Calculated properties

Formula	Case	Theory	Remark	Density of states within about 0.2 eV of the Fermi level [states/eV per atom]
Heusler LiAg2In	(110) surface plane, 7.1 Å thin film	r2SCAN meta-GGA	doubtful: the cell's symmetry or starting geometry may have kept it from a lower structure	0.455